Relaxed structures from a DFT study of these cases:
- an O vacancy with added 2 H near the interface of amorphous ZrO2 on amorphous Al2O3
- an O vacancy near the interface of amorphous ZrO2 on amorphous Al2O3

They can include metastable forms and reference structures, such as a clean host or a free molecule. Learned potentials proposed many of the starting structures, and made any amorphous part.

A periodic cell (Al52H2O157Zr40, charge +2), relaxed in r2SCAN:
251
Lattice="11 0 0 0 11 0 0 0 23.5601" pbc="T T T"
O 0.677 4.507 0.14
Al 3.252 7.137 0.113
Zr 10.991 6.559 0.163
Zr 4.595 2.235 0.428
Zr 1.088 9.466 0.366
O 9.581 3.09 0.526
O 7.029 7.247 0.484
O 2.292 0.147 0.572
O 3.711 5.408 0.558
Zr 8.111 1.773 0.83
O 10.061 8.282 1.035
Zr 8.002 8.896 1.072
Zr 4.466 9.977 1.071
O 1.621 7.559 1.312
O 4.354 7.771 1.435
O 8.584 10.916 1.418
O 7.422 4.984 1.573
O 0.823 1.935 1.657
O 6.298 9.809 1.777
Zr 5.354 5.779 1.852
O 4.344 1.036 1.989
O 4.984 3.639 2.01
O 10.202 5.859 2.105
Zr 0.001 3.796 2.153
O 0.715 9.84 2.369
O 6.977 1.597 2.617
O 3.301 9.843 2.747
Zr 2.048 0.577 2.753
O 1.644 4.32 3.015
Zr 10.647 8.072 3.026
O 8.505 8.93 3.114
O 6.662 6.723 3.347
Zr 2.992 7.907 3.296
Zr 8.302 5.35 3.37
O 3.953 6.115 3.354
Zr 7.467 10.763 3.468
Zr 5.197 2.33 3.572
O 9.504 3.615 3.579
O 1.245 7.092 3.949
O 3.315 1.52 4.11
O 9.11 0.771 4.159
O 6.952 3.919 4.198
O 0.961 0.767 4.446
O 9.409 6.964 4.377
O 6.034 9.575 4.435
Zr 2.719 4.921 4.558
O 4.413 3.802 4.721
Zr 7.467 7.94 4.852
O 10.89 8.986 4.941
Zr 8.376 2.51 5.005
O 6.507 1.45 5.198
O 3.445 8.347 5.256
Zr 10.408 10.851 5.5
O 1.777 3.372 5.604
O 8.432 9.755 5.597
O 7.552 5.976 5.652
Zr 2.355 1.426 5.944
Zr 5.853 4.718 5.949
Zr 10.975 7.152 5.987
O 1.666 5.866 6.108
Zr 4.82 9.533 6.124
O 4.248 5.937 6.185
O 10.039 1.937 6.295
O 10.241 5.169 6.264
O 4.169 0.501 6.384
O 6.516 8.332 6.64
O 7.739 3.473 6.709
O 1.324 10.878 6.736
Zr 0.776 4.134 7.19
O 4.908 3.346 7.262
Zr 8.522 5.282 7.438
Zr 3.018 6.963 7.394
O 1.165 8.117 7.361
Zr 5.818 1.492 7.45
O 9.422 7.411 7.544
Zr 7.842 9.697 7.56
O 9.962 10.439 7.591
O 7.818 0.811 7.715
O 1.668 2.339 7.929
O 6.482 5.395 7.942
O 3.781 8.804 7.931
O 5.852 10.375 7.909
Zr 9.603 1.577 8.271
O 10.091 3.679 8.412
Zr 0.831 9.882 8.386
O 1.365 5.619 8.524
O 3.906 6.052 9.042
O 4.179 1.073 9.094
Zr 5.202 4.373 9.087
O 6.298 2.549 9.211
O 8.798 5.653 9.421
O 8.352 9.156 9.474
Zr 4.372 10.004 9.523
O 0.05 0.727 9.56
Zr 9.608 7.497 9.746
Zr 2.271 1.835 9.831
O 3.32 3.678 9.753
O 2.263 10.461 9.773
O 0.251 8.655 10.006
O 9.026 2.186 10.184
Zr 2.292 5.453 10.245
O 5.65 8.378 10.336
Zr 9.786 4.115 10.474
O 1.007 3.753 10.618
O 6.002 10.896 10.592
O 2.662 7.5 10.827
Zr 5.502 1.794 10.891
O 10.739 6.065 11.065
O 5.502 4.048 11.19
Zr 7.332 9.509 11.289
Zr 10.185 0.965 11.504
O 3.636 1.652 11.526
O 8.532 7.721 11.552
Zr 1.616 9.142 11.595
O 3.72 9.599 11.643
O 8.156 4.705 11.708
O 1.251 1.483 11.823
Zr 4.582 7.813 11.853
O 8.291 0.135 11.995
O 10.235 2.978 12.289
O 3.47 5.81 12.31
H 6.304 6.521 12.281
O 10.916 10.129 12.273
Al 0.984 3.282 12.362
Al 6.753 3.922 12.376
Al 7.944 6.335 12.431
O 6.725 2.181 12.579
H 4.058 5.091 12.582
Al 10.92 6.279 12.809
Al 2.719 1.271 12.992
O 6.279 9.017 12.972
O 1.145 7.529 13.093
O 0.996 4.931 13.221
O 2.033 10.484 13.434
Al 7.998 1.238 13.5
O 2.216 2.918 13.626
O 9.311 6.003 13.607
O 9.794 0.815 13.792
Al 2.554 6.543 13.81
O 4.161 0.684 13.948
O 6.896 4.733 13.963
O 3.584 8.107 13.984
Al 0.252 10.688 14.047
Al 3.485 10.022 14.427
O 8.539 2.755 14.483
Al 8.68 4.501 14.486
O 6.905 0.304 14.572
O 4.457 5.827 14.668
Al 6.689 9.423 14.708
Al 1.505 4.109 14.895
Al 5.433 1.193 15.019
O 0.774 1.228 15.086
Al 10.157 2.11 15.06
O 6.592 7.497 15.149
Al 5.608 4.684 15.242
Al 4.804 7.489 15.265
O 5.356 2.933 15.441
O 10.636 3.982 15.358
O 1.988 5.838 15.352
O 4.997 9.517 15.448
O 10.743 9.678 15.395
O 8.162 9.236 15.739
O 2.854 10.701 15.966
O 8.368 5.283 16.076
O 2.232 3.167 16.235
Al 8.096 7.437 16.164
Al 2.071 1.294 16.271
O 9.897 7.147 16.401
O 9.568 1.237 16.487
Al 9.233 10.439 16.511
Al 10.198 5.308 16.698
Al 0.006 8.509 16.698
O 5.148 0.884 16.811
O 4.186 7.377 16.928
O 5.846 4.864 17.084
Al 2.264 6.29 17.08
Al 4.255 10.306 17.103
Al 5.479 2.584 17.248
O 1.569 7.959 17.355
O 7.224 2.849 17.564
Al 7.624 4.659 17.593
O 0.682 5.544 17.582
O 7.928 0.001 17.796
Al 8.484 1.66 17.779
O 7.304 7.218 17.757
O 10.256 9.736 17.812
O 2.478 1.508 17.957
Al 2.496 3.356 18.008
Al 5.55 7.696 18.036
O 9.535 4.379 18.127
O 3.149 5.152 18.134
O 5.536 9.467 18.146
O 2.995 10.081 18.419
O 4.388 3.132 18.556
Al 4.862 4.991 18.664
Al 2.105 8.683 18.889
Al 6.931 10.193 18.961
O 1.097 3.531 19.135
O 9.103 2.057 19.346
Al 0.117 5.053 19.264
O 7.575 5.115 19.308
O 5.268 6.612 19.373
Al 10.633 10.387 19.424
Al 2.628 0.498 19.491
Al 7.971 6.948 19.506
O 0.803 0.635 19.748
O 9.707 6.837 19.671
Al 8.781 3.834 19.818
O 7.64 8.818 19.763
O 0.632 8.997 19.821
O 1.095 6.244 20.193
O 3.005 7.931 20.176
O 6.635 0.438 20.253
Al 0.924 2.31 20.404
O 5.273 4.435 20.441
O 2.688 2.018 20.473
Al 3.912 3.223 20.634
Al 10.976 7.562 20.605
O 9.382 10.778 20.572
Al 8.21 1.276 20.735
O 10.225 4.235 20.757
O 3.682 10.641 20.793
Al 2.655 6.321 21.036
O 7.785 3.035 21.071
Al 5.655 6.072 21.197
O 7.222 6.925 21.219
O 2.924 4.535 21.371
Al 3.909 8.877 21.41
Al 5.225 0.276 21.458
Al 7.192 8.657 21.469
O 5.013 2.221 21.613
O 5.614 9.362 21.682
Al 6.334 3.443 21.877
O 4.274 6.956 21.951
O 0.387 2.403 22.107
O 0.034 8.082 22.302
Al 9.477 10.615 22.332
O 8.403 0.994 22.497
Al 10.299 3.849 22.571
O 6.302 5.051 22.611
O 8.359 9.279 22.615
O 1.909 6.363 22.689
O 9.365 5.502 22.936
Al 2.443 4.547 23.141
O 3.071 8.92 23.063
O 0.021 10.957 23.06
O 5.072 0.333 23.232
O 2.716 2.771 23.439
Al 1.226 1.524 23.488
O 6.546 2.683 23.523
Al 7.694 5.709 23.494

A periodic cell (Al52H2O157Zr40, charge +2), relaxed in r2SCAN:
251
Lattice="11 0 0 0 11 0 0 0 23.5601" pbc="T T T"
O 0.677 4.507 0.142
Al 3.252 7.134 0.109
Zr 10.989 6.559 0.159
Zr 4.593 2.237 0.43
Zr 1.089 9.467 0.364
O 9.581 3.089 0.527
O 7.031 7.25 0.477
O 2.292 0.148 0.569
O 3.708 5.406 0.558
Zr 8.11 1.774 0.831
O 10.061 8.282 1.033
Zr 8.004 8.897 1.07
Zr 4.467 9.976 1.066
O 1.617 7.558 1.309
O 4.353 7.766 1.433
O 8.581 10.917 1.415
O 7.418 4.987 1.569
O 0.826 1.935 1.657
O 6.298 9.808 1.775
Zr 5.351 5.777 1.854
O 4.343 1.039 1.991
O 4.98 3.64 2.014
O 10.199 5.856 2.103
Zr 0.003 3.795 2.156
O 0.716 9.842 2.368
O 6.976 1.6 2.622
O 3.298 9.843 2.733
Zr 2.049 0.577 2.753
O 1.641 4.315 3.032
Zr 10.65 8.073 3.024
O 8.508 8.931 3.112
O 6.663 6.723 3.346
Zr 2.993 7.907 3.287
Zr 8.308 5.352 3.362
O 3.959 6.113 3.364
Zr 7.466 10.762 3.468
Zr 5.196 2.331 3.577
O 9.501 3.616 3.578
O 1.245 7.088 3.947
O 9.112 0.771 4.143
O 3.32 1.514 4.118
O 6.946 3.919 4.189
O 0.96 0.777 4.445
O 9.415 6.964 4.374
O 6.037 9.571 4.431
Zr 2.717 4.929 4.569
O 4.413 3.806 4.731
Zr 7.475 7.943 4.846
O 10.892 8.989 4.938
Zr 8.365 2.503 4.996
O 6.506 1.444 5.206
O 3.449 8.364 5.223
Zr 10.403 10.857 5.497
O 1.788 3.382 5.628
O 7.564 5.97 5.636
O 8.427 9.767 5.595
Zr 2.355 1.429 5.946
Zr 5.866 4.732 5.931
Zr 10.987 7.161 5.984
O 1.676 5.883 6.116
Zr 4.819 9.521 6.117
O 4.246 5.926 6.237
O 10.007 1.916 6.291
O 10.268 5.175 6.282
O 4.174 0.503 6.401
O 6.519 8.322 6.631
O 7.742 3.479 6.703
O 1.308 10.893 6.737
Zr 0.813 4.158 7.23
O 4.916 3.333 7.265
Zr 8.54 5.28 7.426
O 1.158 8.119 7.377
Zr 5.802 1.464 7.491
Zr 2.999 6.935 7.464
O 9.415 7.412 7.533
Zr 7.836 9.689 7.563
O 9.947 10.444 7.593
O 7.788 0.813 7.766
O 1.706 2.349 7.942
O 6.489 5.403 7.921
O 3.781 8.787 7.913
O 5.845 10.351 7.912
Zr 9.595 1.573 8.27
O 10.114 3.67 8.412
Zr 0.826 9.892 8.393
O 1.448 5.617 8.54
Zr 5.185 4.372 9.011
O 4.218 1.063 9.107
O 3.95 6.046 9.1
O 6.288 2.621 9.314
O 8.809 5.64 9.409
O 8.335 9.133 9.466
Zr 4.349 9.943 9.53
O 0.043 0.732 9.554
Zr 9.61 7.496 9.732
O 2.27 10.497 9.747
Zr 2.277 1.83 9.84
O 3.366 3.674 9.808
O 0.216 8.687 10.009
O 9.021 2.187 10.177
Zr 2.338 5.466 10.345
O 5.639 8.359 10.339
Zr 9.796 4.107 10.467
O 1.024 3.744 10.612
O 2.646 7.594 10.645
O 5.986 10.857 10.587
Zr 5.492 1.709 10.901
O 10.751 6.054 11.055
Zr 7.319 9.464 11.303
O 5.414 4.159 11.373
Zr 10.176 0.949 11.495
O 3.635 1.659 11.543
O 8.547 7.706 11.545
Zr 1.599 9.117 11.61
O 8.12 4.687 11.681
O 3.697 9.582 11.655
O 1.25 1.462 11.811
H 4.643 4.626 11.794
Zr 4.52 7.751 11.833
O 8.274 0.124 11.979
O 3.493 5.861 12.2
O 10.236 2.965 12.276
H 6.326 6.542 12.305
O 10.9 10.125 12.277
Al 0.987 3.257 12.354
Al 7.957 6.322 12.422
Al 6.791 3.9 12.46
O 6.715 2.17 12.562
Al 10.955 6.267 12.799
Al 2.709 1.246 12.997
O 1.207 7.5 13.034
O 6.306 9.024 12.989
O 1.013 4.903 13.2
O 2.022 10.478 13.442
Al 7.994 1.216 13.49
O 2.191 2.877 13.639
O 9.334 5.978 13.586
O 9.783 0.804 13.786
Al 2.68 6.43 13.755
O 4.167 0.665 13.935
O 6.917 4.741 14.004
O 3.61 8.098 13.965
Al 0.243 10.681 14.048
Al 3.488 10.002 14.415
O 8.534 2.755 14.451
Al 8.721 4.5 14.511
O 6.902 0.308 14.577
O 4.441 5.831 14.661
Al 6.689 9.422 14.715
Al 1.497 4.097 14.886
Al 5.422 1.184 15.023
O 0.751 1.213 15.1
Al 10.143 2.099 15.052
Al 5.591 4.687 15.239
O 6.589 7.491 15.163
O 10.611 3.987 15.345
O 1.993 5.82 15.321
Al 4.804 7.495 15.26
O 5.344 2.931 15.433
O 10.732 9.669 15.39
O 4.998 9.517 15.454
O 8.156 9.236 15.749
O 2.856 10.7 15.957
O 8.377 5.289 16.089
O 2.211 3.158 16.234
Al 8.091 7.438 16.173
Al 2.06 1.285 16.271
O 9.895 7.152 16.407
O 9.543 1.239 16.478
Al 9.227 10.439 16.514
Al 10.196 5.318 16.709
Al 0.007 8.511 16.696
O 5.145 0.884 16.813
O 4.181 7.374 16.922
Al 2.269 6.285 17.049
O 5.84 4.863 17.079
Al 4.251 10.304 17.1
Al 5.474 2.587 17.243
O 1.568 7.953 17.345
O 7.22 2.853 17.559
Al 7.617 4.662 17.594
O 0.689 5.539 17.572
Al 8.472 1.658 17.781
O 7.299 7.217 17.764
O 10.261 9.743 17.809
O 7.924 10.997 17.803
O 2.478 1.503 17.955
Al 2.493 3.354 18.001
Al 5.544 7.694 18.033
O 9.544 4.383 18.136
O 3.146 5.149 18.116
O 5.53 9.465 18.149
O 2.989 10.077 18.414
O 4.384 3.13 18.552
Al 4.853 4.99 18.659
Al 2.103 8.674 18.881
Al 6.925 10.19 18.966
O 1.101 3.527 19.135
O 9.096 2.058 19.344
Al 0.122 5.047 19.259
O 7.574 5.114 19.309
O 5.261 6.609 19.37
Al 10.634 10.386 19.425
Al 2.627 0.494 19.489
Al 7.968 6.949 19.509
O 0.803 0.634 19.749
O 9.703 6.84 19.671
Al 8.783 3.836 19.82
O 7.637 8.818 19.769
O 0.631 8.993 19.816
O 1.093 6.242 20.188
O 3.003 7.929 20.174
O 6.633 0.438 20.256
Al 0.926 2.308 20.406
O 5.271 4.433 20.436
O 2.689 2.013 20.473
Al 3.911 3.221 20.631
Al 10.975 7.56 20.603
O 9.382 10.78 20.572
Al 8.208 1.276 20.735
O 10.229 4.233 20.759
O 3.683 10.638 20.789
Al 2.652 6.32 21.032
O 7.787 3.037 21.073
Al 5.651 6.069 21.194
O 7.217 6.922 21.219
O 2.923 4.533 21.368
Al 3.908 8.876 21.408
Al 5.223 0.277 21.459
Al 7.189 8.655 21.474
O 5.013 2.222 21.612
O 5.611 9.361 21.689
Al 6.333 3.441 21.877
O 4.271 6.954 21.949
O 0.388 2.402 22.108
O 0.033 8.081 22.299
Al 9.476 10.617 22.331
O 8.403 0.995 22.497
Al 10.298 3.847 22.572
O 6.297 5.05 22.609
O 8.359 9.28 22.614
O 1.907 6.361 22.686
O 9.363 5.5 22.935
Al 2.442 4.546 23.139
O 3.07 8.918 23.061
O 0.02 10.956 23.061
O 5.07 0.337 23.232
O 2.716 2.772 23.438
Al 1.226 1.524 23.488
O 6.544 2.684 23.525
Al 7.691 5.711 23.488

A periodic cell (Al52H2O157Zr40, charge +1, net moment 1 μB), relaxed in r2SCAN:
251
Lattice="11 0 0 0 11 0 0 0 23.5601" pbc="T T T"
O 0.69 4.51 0.131
Al 3.265 7.135 0.099
Zr 0.007 6.562 0.155
Zr 4.607 2.245 0.425
Zr 1.107 9.466 0.376
O 9.597 3.094 0.516
O 3.716 5.405 0.55
O 7.072 7.264 0.469
O 2.304 0.148 0.571
Zr 8.123 1.782 0.831
O 10.091 8.287 1.043
Zr 8.031 8.909 1.077
Zr 4.482 9.978 1.053
O 1.656 7.555 1.269
O 4.375 7.764 1.42
O 8.607 10.929 1.414
O 7.429 4.989 1.572
O 0.835 1.933 1.659
O 6.313 9.818 1.765
Zr 5.35 5.771 1.862
O 4.343 1.051 1.985
O 4.994 3.647 1.998
Zr 10.998 3.798 2.147
O 10.21 5.862 2.105
O 0.746 9.819 2.382
O 6.971 1.599 2.597
O 3.323 9.852 2.716
Zr 2.071 0.58 2.76
O 1.639 4.319 3.013
Zr 10.655 8.05 3.047
O 8.508 8.937 3.119
O 6.661 6.713 3.346
Zr 2.995 7.91 3.264
Zr 8.293 5.346 3.381
O 3.957 6.115 3.366
Zr 7.449 10.771 3.472
Zr 5.191 2.343 3.581
O 9.496 3.6 3.564
O 1.262 7.069 3.895
O 3.321 1.526 4.123
O 9.094 0.751 4.2
O 6.95 3.917 4.199
O 9.395 6.956 4.385
O 6.049 9.564 4.44
O 0.977 0.738 4.458
Zr 2.679 4.951 4.567
O 4.405 3.848 4.695
Zr 7.454 7.941 4.867
Zr 8.369 2.509 5.02
O 10.903 8.956 4.963
O 6.496 1.434 5.154
O 3.451 8.363 5.184
Zr 10.424 10.825 5.516
O 1.78 3.362 5.584
O 8.459 9.699 5.622
O 7.513 5.979 5.68
Zr 2.347 1.404 5.973
Zr 5.837 4.718 5.957
O 1.586 5.881 6.098
Zr 10.893 7.134 6.05
Zr 4.795 9.496 6.138
O 10.069 2.003 6.281
O 10.16 5.154 6.25
O 4.166 5.893 6.324
O 4.162 0.467 6.373
O 7.673 3.464 6.706
O 6.511 8.337 6.657
O 1.313 10.857 6.769
Zr 0.7 4.086 7.136
O 4.855 3.296 7.223
O 1.121 8.084 7.418
Zr 5.788 1.473 7.457
Zr 8.481 5.251 7.521
Zr 2.929 6.926 7.505
O 7.816 0.836 7.649
O 9.387 7.32 7.622
Zr 7.834 9.718 7.571
O 9.946 10.461 7.575
O 1.62 2.335 7.912
O 6.413 5.361 7.949
O 3.786 8.743 7.87
O 5.857 10.391 7.942
Zr 9.601 1.608 8.255
O 10.016 3.729 8.409
O 1.431 5.51 8.467
Zr 0.778 9.856 8.451
Zr 5.095 4.325 9.048
O 4.108 1.071 9.07
O 6.238 2.535 9.221
O 3.952 6.127 9.31
O 0.059 0.738 9.527
O 8.627 5.583 9.542
O 8.426 9.276 9.485
Zr 4.385 9.943 9.542
Zr 2.261 1.767 9.811
O 3.211 3.675 9.763
O 2.235 10.392 9.812
Zr 9.495 7.442 9.884
O 0.096 8.71 10.047
O 8.974 2.166 10.12
O 5.839 8.479 10.189
Zr 2.031 5.345 10.321
O 0.823 3.691 10.639
Zr 9.639 4.06 10.592
O 2.246 7.362 10.619
O 5.84 10.91 10.792
Zr 5.498 1.828 10.952
Zr 4.385 7.396 11.035
O 5.529 4.224 11.1
O 10.701 6.065 11.074
Zr 7.352 9.601 11.207
Zr 10.182 0.864 11.464
O 3.628 1.698 11.526
O 8.431 7.757 11.558
Zr 1.573 9.04 11.622
O 3.698 9.216 11.613
O 1.26 1.437 11.801
O 8.245 0.31 11.928
O 8.357 4.523 12.136
O 10.166 2.737 12.278
O 3.241 5.775 12.316
H 6.171 6.701 12.318
O 10.895 10.094 12.327
Al 0.869 3.196 12.382
Al 6.697 4.102 12.358
O 6.642 2.323 12.603
H 3.882 5.093 12.568
Al 10.796 6.301 12.859
Al 2.704 1.271 12.976
Al 7.569 7.276 13.115
O 1.141 7.47 13.116
O 0.649 4.794 13.242
O 7.054 9.052 13.167
O 2.058 10.492 13.406
Al 8.04 1.419 13.452
O 2.201 2.946 13.571
O 9.149 6.357 13.714
O 4.182 0.695 13.911
O 9.75 0.774 13.873
Al 2.657 6.658 13.902
O 6.683 4.75 13.996
Al 0.254 10.702 14.065
Al 8.482 4.643 14.184
O 3.511 8.204 14.199
Al 3.511 10.015 14.396
O 8.597 2.881 14.452
O 6.96 0.507 14.595
O 4.38 5.925 14.673
Al 6.881 9.718 14.78
Al 1.484 4.075 14.869
O 6.768 7.328 14.933
Al 5.41 1.271 15.004
O 0.814 1.22 15.066
Al 10.162 2.147 15.074
Al 4.918 7.59 15.2
Al 5.47 4.722 15.271
O 1.93 5.806 15.308
O 5.188 9.563 15.373
O 10.78 9.675 15.421
O 5.242 2.973 15.485
O 10.775 3.86 15.501
O 8.198 9.229 15.843
O 8.402 5.251 15.992
O 2.943 10.7 15.952
Al 8.187 7.362 16.111
Al 2.123 1.29 16.244
O 2.331 3.156 16.197
O 9.961 7.109 16.407
O 9.617 1.254 16.509
Al 9.314 10.454 16.541
Al 10.201 5.207 16.633
Al 0.039 8.482 16.701
O 5.177 0.892 16.806
O 4.391 7.503 16.882
Al 2.169 6.225 17.04
O 5.846 4.888 17.078
Al 4.323 10.29 17.093
Al 5.472 2.591 17.261
O 1.615 7.923 17.341
Al 7.641 4.659 17.527
O 7.22 2.85 17.553
O 0.652 5.505 17.583
O 7.364 7.216 17.706
O 7.992 0.021 17.818
Al 8.513 1.691 17.773
O 10.315 9.718 17.831
O 2.485 1.502 17.945
Al 2.511 3.354 17.977
Al 5.652 7.75 18.047
O 9.519 4.346 18.101
O 3.171 5.189 18.075
O 5.602 9.521 18.169
O 3.032 10.07 18.4
O 4.38 3.157 18.568
Al 4.88 5.043 18.643
Al 2.154 8.663 18.869
Al 6.999 10.216 18.978
O 1.129 3.534 19.134
Al 0.116 5.049 19.26
O 7.583 5.123 19.263
O 9.119 2.067 19.351
O 5.319 6.651 19.367
Al 10.676 10.374 19.437
Al 2.659 0.489 19.474
Al 8.005 6.934 19.48
O 9.741 6.819 19.66
O 0.838 0.626 19.755
Al 8.78 3.844 19.792
O 7.67 8.804 19.754
O 0.683 8.983 19.819
O 1.125 6.235 20.172
O 3.042 7.92 20.168
O 6.675 0.446 20.27
Al 0.964 2.304 20.397
O 5.29 4.463 20.422
O 2.722 2.006 20.465
Al 3.941 3.227 20.592
Al 0.01 7.551 20.594
O 9.412 10.778 20.569
Al 8.24 1.295 20.737
O 10.226 4.245 20.742
O 3.719 10.634 20.777
Al 2.68 6.314 21.023
O 7.799 3.054 21.065
Al 5.686 6.084 21.187
O 7.265 6.915 21.21
O 2.947 4.527 21.355
Al 3.942 8.872 21.4
Al 5.251 0.282 21.451
Al 7.227 8.646 21.468
O 5.037 2.233 21.591
O 5.648 9.358 21.683
Al 6.348 3.454 21.872
O 4.3 6.955 21.947
O 0.406 2.408 22.095
O 0.04 8.073 22.291
Al 9.498 10.624 22.33
O 8.437 1.01 22.494
Al 10.31 3.853 22.556
O 6.316 5.06 22.608
O 8.384 9.29 22.612
O 1.925 6.357 22.666
O 9.38 5.5 22.934
O 3.095 8.925 23.049
Al 2.455 4.545 23.125
O 0.043 10.958 23.059
O 5.085 0.346 23.223
O 2.726 2.77 23.433
Al 1.238 1.525 23.487
O 6.559 2.687 23.513
Al 7.709 5.715 23.494
